Computed values

crystal  space group  system  theory  remark  result
cubic Laves phase ZrMo2  -  neutral Mo_Zr defect, 24-atom cell  DFT (r2SCAN)  -  mean density of states in a window of roughly ±0.4 eV centred on EF 0.618 states/eV per atom
CoNi2Si6  Immm, #71  -  DFT-LDA  -  mean density of states in a window of roughly ±0.4 eV centred on EF 0.179 states/eV per atom
WRuN2  P3m1, #156  neutral N_i defect, 32-atom cell  DFT (r2SCAN)  -  mean density of states in a window of roughly ±0.4 eV centred on EF 0.415 states/eV per atom
W3MoGeSi7  Pm, #6  Al_Si defect (site 6 of 7), 7.14% Al  DFT-LDA  -  mean density of states in a window of roughly ±0.4 eV centred on EF 0.214 states/eV per atom
TiMoS4  P-6m2, #187  neutral Va_S defect (next to 3 Mo), 24-atom cell  GFN1-xTB (tight binding)  doubtful: it relaxed to a cell whose proportions differ from the given one's by over 8%  mean density of states in a window of roughly ±0.4 eV centred on EF 0.479 states/eV per atom
Hf3TaTi4Si8  Pm  neutral Ti vacancy (site 3 of 4), 32-atom cell  RPBE  -  mean density of states in a window of roughly ±0.4 eV centred on EF 0.402 states/eV per atom
Ti2ZrVO8  C222, #21  -  DFT (PBE)  doubtful  mean density of states in a window of roughly ±0.4 eV centred on EF 0.270 states/eV per atom; spin polarization near EF 92.83 %
NbWAl10  P312  Si substituting for Al (site 2 of 5), 1 in 30  DFT (r2SCAN)  doubtful: the average over energy may be far from the value at the Fermi level itself, and can even change the other way  mean density of states in a window of roughly ±0.4 eV centred on EF 0.222 states/eV per atom